DFT results

Q: What does rev-vdW-DF2 give for the band of the bend of GeH bonded to Ge and two Si (2 modes per cell) at the reacting site after the step PH3(g) → PH2* + H* (at two bonded surface atoms (bare Ge and bare Ge)) on otherwise hydrogen-terminated Si(110) surface (cell area 1.3 nm²) (remark: not checked against measurements; the product may have lower forms)?
A: The IR intensity per cell with the field normal to the surface is 1.2 km/mol.

Q: What does DFT (PBEsol) give for the band of the bend of OH bonded to Hf and Si (one mode per cell) at the reacting site after the step O-HfCl3* + H → O-HfCl2* + HCl (earlier: HfCl4 binds at O-H and loses Cl as HCl) on low-cristobalite SiO₂(101) (single-silanol coverage: 4.9 nm⁻²) (cell area 1.6 nm²) (remark: not checked against measurements; the product may have lower forms)?
A: The IR intensity per cell with the field normal to the surface is 120 km/mol.